{"formula": "amorphous Ga-Zn oxide (Ga:Zn = 1:1)", "case": "Ga atom (bonded to 4 O; 3.21 Å from the defect) at an O vacancy holding two H (charge +2; as one H on metal and a hydroxyl; the missing O was bonded to 2 Ga and 1 Zn; nearest metals Ga at 1.8 Å, Zn at 2.2 Å, Ga at 2.9 Å, Zn at 3.1 Å and Ga at 3.2 Å)", "xc": "HSE06 on r2SCAN geometries", "remark": "such values missed their lab check; a learned potential made the glass", "quadrupole coupling C_Q of ⁷¹Ga [MHz]": 14.4}
{"formula": "a-InGaZnO (In:Ga:Zn = 3:2:1)", "case": "Ga atom (bonded to 4 O at 1.83 to 1.93 Å), defect-free, melt-quenched sample 3", "xc": "r²SCAN", "remark": "such values missed their lab check; a learned potential made the glass", "quadrupole coupling C_Q of ⁷¹Ga [MHz]": 21.2, "field-gradient asymmetry η": 0.32}
{"formula": "a-In-Ga-O (cation ratio In:Ga = 1:5)", "case": "Ga atom (bonded to 4 O; 3.39 Å from the defect) at interstitial H (charge -1; as a hydroxyl; nearest metals Ga at 2.5 Å, Ga at 2.6 Å, Ga at 2.8 Å, Ga at 3.0 Å and Ga at 3.2 Å)", "xc": "r²SCAN", "remark": "such values missed their lab check; a learned potential made the glass; metals trap two of the electrons, and in HSE06 such forms are almost never as stable as charge +1; includes a lasting rearrangement of the glass", "quadrupole coupling C_Q of ⁷¹Ga [MHz]": -15.3, "field-gradient asymmetry η": 0.20}
{"formula": "amorphous In-Ga oxide (In:Ga = 1:2)", "case": "Ga atom (neighbours O at 1.84, 1.86, 1.86 and 1.89 Å; nearest metal Ga at 3.22 Å; 2.24 Å from the defect) at interstitial H (charge +1; as a hydroxyl; nearest metals Ga at 2.2 Å, Ga at 2.4 Å, Ga at 2.5 Å, In at 2.9 Å and Ga at 3.3 Å)", "xc": "r²SCAN", "remark": "such values missed their lab check; a learned potential made the glass", "quadrupole coupling C_Q of ⁷¹Ga [MHz]": 17.2, "field-gradient asymmetry η": 0.22}